Simulation summary

HfTi$_{2}$C$_{2}$ (P3m1) by PBEsol+DMFT -> largest lasting magnetic moment of any d shell in the paramagnetic regime 0.068 Bohr magnetons, maximum equal-time d-shell moment 1.550 Bohr magnetons, quasiparticle mass renormalization 1.093
La$_{2}$CrCu$_{3}$P$_{4}$ (P$\bar{4}$m2) by DFT (PBEsol) -> magnetic moment per atom 0.40 μB/atom
rock-salt indium(III) nitride by DFT (LDA) -> calculated band gap E$_{g}$ 0.25 eV [experiment: InN (P63mc): band gap = 0.7 eV (approximate)]
BaTaCoO$_{6}$ (P312) by MACE-MPA-0 (machine-learned potential) -> average volume per atom 14.9 Å³/atom